First-principles data

DFT-PBE run on SSeSn₂ (R-3m, no. 166), substitutional Sb on the Se site (Sb(Se)), on 1 of 7 sublattice sites (remark: doubtful) finished: energy of substitution = 1.14 eV
PET-MAD-S 1.6+D3(BJ) (machine-learned potential) run on Ga₃InSSe₃ (P3m1, no. 156), substitutional Cd on the In site (Cd(In)), on 1 of 4 sublattice sites finished: energy of substitution = 0.69 eV
DFT-PBE run on Al₂LaO₆Y (R32, no. 155), neutral La vacancy (V(La)), 40-atom supercell, elemental reference states finished: formation enthalpy = 12.40 eV
DFT-PBE run on CrB-type zirconium monosilicide, (001) face, d_slab = 5.7 Å finished: work function Φ = 3.79 eV
DFT-PBE run on MgSiO3 (C2/m), (001) surface, 22.2 Å film finished: average nearest-neighbor distance = 1.707 Å, distance between the top and bottom atomic planes of the slab = 21.05 Å, minimum nearest-neighbour distance = 1.594 Å
DFT-r2SCAN run on Ba₃H₆N₂Se₁₂Sr (P-6, no. 174), substitutional S on the Se site (S(Se)) (2-fold site), on 1 of 12 sublattice sites finished: unit-cell edge length a = 8.530 Å, lattice constant c = 9.101 Å, mean dopant–nearest-neighbour distance = 1.653 Å, atomic volume change ΔΩ/Ω0 = -0.708 %
DFT-PBE run on Pd (Fm-3m), (111) surface, 11.4 Å film finished: γ_surf = 1.35 J m⁻² [observed: Pd (fcc, Fm-3m): mean surface energy 2.1 J/m²]
DFT-PBEsol run on CoPtSi₄ (P4/mmm, no. 123) finished: near-Fermi-level density of states (DOS, window half-width ≈ 0.4 eV) = 0.237 states/eV per atom